- ruthenium monoboride (RuB) in Immm: RPA@r2SCAN total-energy difference E − E_P-6m2 15.75 meV per atom